Simulation summary

Task: estimate the hybrid DFT (HSE06) result for a Zn substitutional on In neighboring a Mg substitutional on In in c-indium oxide (charge -1, spin 1/2, on the In site with 6 O at a mean 2.18 Å and the In site with 6 O at a mean 2.19 Å, about C1 symmetry, nucleus: In with 6 O at 2.13 to 2.25 Å, 4.8 Å from the atom with the most spin) (remark: this charge is never the stable one; the isotropic part lacks core polarization).
Answer: isotropic ¹¹⁵In hyperfine coupling a -22.1 MHz and axial ¹¹⁵In hyperfine coupling b (A∥ = a + 2b) 1.22 MHz

Task: estimate the hybrid DFT (HSE06) result for Pt on In's site in zinc-blende InP [F-43m] (charge +1, spin 1, about Cs symmetry, nucleus: In with 4 P at 2.55 to 2.61 Å, 4.17 Å from the atom with the most spin) (remark: the ground state is unsure; the isotropic part lacks core polarization).
Answer: isotropic ¹¹⁵In hyperfine coupling a 51.0 MHz and axial ¹¹⁵In hyperfine coupling b (A∥ = a + 2b) 6.71 MHz

Task: estimate the PBEsol on HSE06 geometries result for C on Si's site next to In on Si's site in diamond cubic Si [Fd-3m] (charge 0, spin 1/2, about Cs symmetry, nucleus: In with 1 C at 2.31 Å and 3 Si at 2.56 to 2.61 Å, part of the defect, 2.61 Å from the atom with the most spin) (remark: the cell is far too small for this state; the isotropic part lacks core polarization).
Answer: isotropic ¹¹⁵In hyperfine coupling a -24.6 MHz and axial ¹¹⁵In hyperfine coupling b (A∥ = a + 2b) 23.9 MHz

Task: estimate the DD-PBE0 on HSE06 geometries result for F at an interstitial site neighboring a Li substitutional on Zn in IGZO [P2/m] (Ga and Zn ordered in rows, charge +1, spin 3/2, about C1 symmetry, nucleus: In with 6 O at 2.15 to 2.25 Å, 5.08 Å from the atom with the most spin) (remark: the isotropic part lacks core polarization).
Answer: isotropic ¹¹⁵In hyperfine coupling a -4.09 MHz and axial ¹¹⁵In hyperfine coupling b (A∥ = a + 2b) 0.09 MHz

Task: estimate the PBEsol on HSE06 geometries result for a N substitutional on O neighboring an In substitutional on Hf in monoclinic hafnium oxide [P2_1/c] (charge -1, spin 1/2, on the O site with 3 Hf at a mean 2.08 Å, about C1 symmetry, nucleus: In with 1 N at 2.11 Å and 5 O at 2.11 to 2.26 Å, part of the defect, 2.11 Å from the atom with the most spin) (remark: this charge is never the stable one; the isotropic part lacks core polarization).
Answer: isotropic ¹¹⁵In hyperfine coupling a -227 MHz and axial ¹¹⁵In hyperfine coupling b (A∥ = a + 2b) 3.30 MHz